Calculated properties

Task: estimate the PBEsol result for In2Tl2Al3Sb7 in #160.
Answer: heat of formation 0.0 eV per atom

Task: estimate the HSE06 result for Mn2Pb3Se3Te2 in #166.
Answer: calculated band gap 0.5 eV

Task: estimate the MACE-MPA-0+D3(BJ) (machine-learned potential) result for As2Se3 in #164.
Answer: heat of formation -0.2 eV per atom
When As2Se3 (phase not stated) is measured, the formation enthalpy is -24.5 kcal/mol (298 K).

Task: estimate the PBEsol0 result for MgCdHg2S4 in #156.
Answer: calculated Eg^dir 1.649 eV